Calculated properties

H-terminated Ge(111) (one H per surface Ge atom), etch step (*Ge)GeH2F → *GeH + GeHF(g) (GeHF leaving), 1.25 nm² supercell / transition-state theory on r2SCAN+rVV10 (remark: this method missed its lab check on barriers; the products lie above the transition state) / log₁₀[k(25 °C)/s⁻¹] for the barrier-crossing step: -13.4 / log₁₀[k(250 °C)/s⁻¹] for the barrier-crossing step: -2.1 / log₁₀[k(600 °C)/s⁻¹] for the barrier-crossing step: 4.0
β-Si3N4(0001) with 6.0 NH2 and 6.0 NH per nm², reaction N-SiH(NMe2)2* + NH3 + NH3 → N-SiH(NH2)(NMe2)* + HNMe2 + NH3 (co-reactant's ligand exchange; following N-H* + SiH(NMe2)3 → N-SiH(NMe2)2* + HNMe2; the grafted Si is bonded to one NH of the surface), 1.50 nm² cell / transition-state theory on r2SCAN+rVV10 (remark: this method missed its lab check on barriers) / log10 of the first-order rate constant in s⁻¹ for barrier crossing from the adsorbed state at 100 °C: -10.3 / log10 of the first-order rate constant in s⁻¹ for barrier crossing from the adsorbed state at 200 °C: -6.2 / log10 of the first-order rate constant in s⁻¹ for barrier crossing from the adsorbed state at 300 °C: -3.6 / log10 of the first-order rate constant in s⁻¹ for barrier crossing from the adsorbed state at 400 °C: -1.8